Calculations on B on Ru's site in amorphous Ru50Ti50 (mean over sites) with PBEsol on r2SCAN geometries (remark: the same calculation in r2SCAN missed its lab check; a learned potential made the glass; only 1 site gave a value; sites were chosen for an easy hop of the host's atom) yield an activation energy of the vacancy hop relative to Ru's own (barrier difference less binding) of 0.22 eV.